DFT results

HSE06 predicts that an Al atom (bonded to 3 O at 1.76 to 1.78 Å and 1 N at 1.89 Å; bonded to the added N; 5.2 Å into the amorphous Al2O3 from the interface) at an O vacancy with added N (charge +1; 5.3 Å into the amorphous Al2O3 from the interface) in a stack of amorphous Al2O3 on amorphous InGaZn4O7 (remark: one small model of the interface) has an intrinsic-atomic-orbital (IAO) charge of Al (ground state) of 1.34 e. HSE06 predicts that an Al atom (bonded to 2 O at 1.78 to 1.84 Å, 1 C at 2.00 Å and 1 Al at 2.49 Å; 2.0 Å from the defect's centre; 1.1 Å into the amorphous Al2O3 from the interface at the C face (000-1) of 4H-SiC) at an O vacancy (charge -2; 1.8 Å into the amorphous Al2O3 from the interface at the C face (000-1) of 4H-SiC) in a stack of Al2O3 on 4H-SiC(0001) (remark: one small model of the interface) has an intrinsic-atomic-orbital (IAO) charge of Al (ground state) of 0.78 e. HSE06 gives an Al atom (bonded to 5 O at 1.78 to 1.93 Å; 4.7 Å from the defect's centre; 1.1 Å into the amorphous Al2O3 from the interface) at an O vacancy with added N (charge +5; 1.9 Å into the amorphous InGaZnO4 from the interface) in a stack of a-Al2O3-coated a-InGaZnO4 (remark: one small model of the interface; includes a wider rearrangement of the stack; an unsure alignment; atoms move off their sites; the passivant doesn't stay bonded at the defect) an intrinsic-atomic-orbital (IAO) charge of Al (ground state) of 1.29 e. HSE06 on HSE06+D3(BJ) geometries gives an Al atom (bonded to 6 O at 1.81 to 2.08 Å; 2.0 Å from the defect's centre; 3.4 Å into the amorphous Al2O3 from the interface) at an O dangling bond (backed by one Al) (charge -1; 1.7 Å into the amorphous Al2O3 from the interface) in a stack of amorphous Al2O3 on monolayer WSe2 (remark: one small model of the interface; includes a wider rearrangement of the stack; a bond of the stack has broken; the defect has rebonded away from its first site) an intrinsic-atomic-orbital (IAO) charge of Al (ground state) of 1.29 e. HSE06 gives an Al atom (bonded to 3 O at 1.78 to 1.86 Å and 1 Al at 2.67 Å; 1.6 Å from the defect's centre; 4.0 Å into the amorphous Al2O3 from the interface) at an O vacancy (charge -2; 5.2 Å into the amorphous Al2O3 from the interface) in a stack of amorphous Al2O3 on amorphous SiO2 (remark: one small model of the interface) an intrinsic-atomic-orbital (IAO) charge of Al (ground state) of 0.86 e. HSE06 gives an Al atom (bonded to 3 N at 1.86 Å; 2.1 Å from the defect's centre; 0.9 Å into the Al0.25Ga0.75N from the interface at the N face (000-1) of GaN) at an N vacancy (charge +1; 1.6 Å into the Al0.25Ga0.75N from the interface at the N face (000-1) of GaN) in a stack of coherent epitaxial film of Al0.25Ga0.75N on the (0001) surface of GaN (remark: one small model of the interface; the alloy is an ordered stand-in) an intrinsic-atomic-orbital (IAO) charge of Al (ground state) of 0.99 e.